- Fe3AlGe (R-3m), (10-11) surface, 8.4 Å film: GGA-PBEsol electronic density of states near the Fermi level (within about 0.2 eV) 0.769 states/eV per atom, spin polarization around the Fermi energy -25.06 %, largest local magnetic moment (spin contribution) 2.066 Bohr magnetons
- HfCu3 (Pmmn): PET-OMat-S (machine-learned potential) volume per atom 14.1 Å3/atom